First-principles data

LDA predicts that Bi5Sb3Te3Se3 (space group Cm) has a ΔH_mix relative to Bi8Te3Se3 (C2/m) and Sb8Te3Se3 (C2/m) of 12.78 meV atom⁻¹.